First-principles data

Q: What does hybrid DFT (HSE06) give for substitutional Mg in diamond (carbon) (lowest-energy configuration for each charge state)?
A: The hydrostatic strain-induced shift in formation energy for charge state q = 0 at ΔV/V = -1.5% is 471 meV, the hydrostatic strain-induced shift in formation energy for charge state q = 0 at ΔV/V = +1.5% is -463 meV, the change in defect formation energy at -2% biaxial strain in the (001) plane, most favorable orientation, charge state 0 is 975 meV, the change in defect formation energy at +2% biaxial strain in the (001) plane, most favorable orientation, charge state 0 is -1187 meV, the formation enthalpy change of the defect in charge state 0 with uniaxial loading along [110] to -1% strain, preferred orientation is 247 meV and the formation enthalpy change of the defect in charge state 0 with uniaxial loading along [110] to +1% strain, preferred orientation is -326 meV.

Task: estimate the ωB97M-V/SMD//B3LYP-D4 result for the aqueous-phase reaction between H2O2 and GeCl3(OGeH3) forming GeCl3(OOH) and GeH3(OH) (in pure water, 1 M undissociated molecules, continuum solvation only) (remark: checked against only a few measurements).
Answer: Δ_rG(25 °C) 31.3 kJ/mol and reaction energy (electronic, no ZPE or thermal corrections) 32.4 kJ/mol

Task: estimate the DFT (r2SCAN) result for interstitial H next to interstitial H in cubic Sc2O3 [Ia-3] (in its lowest form at each charge) (remark: the pair may not be bound; not checked against measurements).
Answer: lowest of the three principal elastic dipole components, charge +2, Fermi level pinned to the VBM (positive = lattice dilation) 4.5 eV, intermediate principal value of the elastic dipole tensor (positive = expansive) for charge state +2, Fermi level at the VBM 6.2 eV and P_max(q = +2, E_F = E_VBM), largest eigenvalue of the elastic dipole tensor (positive = expansion) 9.0 eV

Task: estimate the ωB97M(2)//PBE0-D3(BJ) result for the gas-phase reaction [In(vinyl)3]2 → 2 In(vinyl)3 (remark: not checked against measurements).
Answer: reaction enthalpy for dissociation at 298 K 83.0 kJ/mol

Task: estimate the r2SCAN+rVV10 result for SrZrO3 in its perovskite form ((001)-oriented film under +3% biaxial strain, Pnma phase) (remark: not checked against measurements).
Answer: fractional contribution of oxygen to the valence band edge 0.96, normalized projection of the CBM onto Zr atoms 0.84, normalized projection of the CBM onto Sr atoms 0.10 and normalized projection of the CBM onto O atoms 0.06

Q: What does r2SCAN+rVV10//rev-vdW-DF2 give for MoOCl4* → MoCl4* + O* on Mo(110) precovered with 5.3 Cl/nm² (surface cell area 1.12 nm²) (remark: the same calculation in rev-vdW-DF2 missed its lab check on clean surfaces' barriers; the saddle has no imaginary mode on a rigid slab; the layer rearranges into a higher form than its reference, and a lower one may exist; the barrier may be too low, as DFT didn't follow the whole path)?
A: The energy of the activated complex relative to the reactant in the gas phase is -4.70 eV and the transition-state destabilisation relative to the clean surface, both energies referenced to the gas (positive = less stable) is 1.91 eV.

Q: What does optB88-vdW//rev-vdW-DF2 give for the CHNH* fragmentation step giving CH* + NH* on an IrAl(110) slab with an Al/Ir mixed termination (remark: not checked against measurements)?
A: The energy of reaction with all species adsorbed separately is 0.24 eV.

Q: What does hybrid DFT (HSE06) give for W-substituted orthorhombic Pca2_1 HfO2 (W on 6.25% of cation sites) compensated by vacancies on 3.12% of cation sites (mechanically free, single Hf29W2O64 SQS, monodomain, long axis as 1, polarization as 3, sign of P taken from the fluorite reference) (remark: not checked against measurements)?
A: The C11 is 245 GPa, the C22 is 353 GPa, the C33 is 351 GPa, the C23 is 99 GPa, the C13 is 52 GPa and the C12 is 83 GPa.

Q: What does optB88-vdW//rev-vdW-DF2 give for the reaction Ru(dmbd)* → Ru(CH3C(CH)C(CH2)CH3)* + H* on Ru/Si-terminated CsCl-type RuSi(110) (dmbd: 2,3-dimethylbutadiene) (remark: this method puts whole depositions too far uphill)?
A: The energy of reaction with all species adsorbed separately is 0.72 eV.

Q: What does PBEsol + defect scattering theory give for substitutional Co (Co_Sc) in the off-centre configuration in cubic scandium trialuminide [Pm-3m] (remark: not checked against measurements; it's magnetic in only some functionals)?
A: The dilute-limit defect resistivity per at.% is 26.6 μΩ cm per at.%.

Task: estimate the RPBE on rescaled r2SCAN geometries result for a free-standing (100) slab, 3.04 nm thick, of cubic elemental rhodium [Fm-3m] (16-atomic-layer film with current flowing along [011] at 300 K) (remark: not checked against measurements).
Answer: ballistic conductance per unit width G/W 70.3 G₀/nm, ballistic conductance per unit area 1.77 ×10¹⁵ S/m², specific ballistic conductance (G/A) divided by its bulk value 0.782 and σ/σ_bulk (same constant τ) 0.630

Q: What does ωB97M-V//ωB97X-D3(BJ) give for the gas-phase dissociation Si(NMe2)3(OEt) → Si(NMe2)2(OEt) + NMe2 (remark: not checked against measurements)?
A: The BDE(0 K) is 4.38 eV.